First-principles data

r2SCAN with HSE06 band edges predicts that Co on Ge's site in α-quartz GeO2 (space group P3121) (remark: less sure for a partly filled d or f shell; a charge may not be stable; the host's gap may be too narrow; this method missed its lab check) has a transition level above valence band (-1/-2) of 5.35 eV and a transition level below conduction band (-1/-2) of 0.14 eV.

r2SCAN with HSE06 band edges gives a Rh dopant on a Ga site in luzonite-type Ga₃AlAs₄ (an ordered alloy) (remark: less sure for a partly filled d or f shell) a transition level above valence band (+1/0) of 0.48 eV, a transition level below conduction band (+1/0) of 1.19 eV, a transition level above valence band (0/-1) of 0.85 eV and a transition level below conduction band (0/-1) of 0.82 eV.

HSE06 gives Si_Sn point defect in suspended monolayer SnO (remark: the same atoms are lower as another defect; such values missed their lab check) a transition level above valence band (+1/0) of 1.98 eV, a transition level below conduction band (+1/0) of 2.01 eV, a transition level relative to the vacuum level (+1/0) of -4.12 eV, a transition level above valence band (0/-1) of 3.28 eV, a transition level below conduction band (0/-1) of 0.71 eV and a transition level relative to the vacuum level (0/-1) of -2.82 eV.

DD-RSH-CAM predicts that a K dopant on an Al site in InAlP₂ (space group P4̄m2) has a transition level above valence band (-1/-2) of 1.16 eV and a transition level below conduction band (-1/-2) of 1.21 eV.